Calculated properties

Formula	Case	Functional	on-site force constant of Mn along the softest direction [eV/Å²]	on-site IFC of Mn (intermediate axis) [eV/Å²]	on-site IFC of Mn (stiffest axis) [eV/Å²]
beta-gallium(III) oxide	substitutional Mn impurity at the Ga site (MnGa), oct. Ga site, charge state 0, 2S = 4	r2SCAN	13.4	22.4	23.8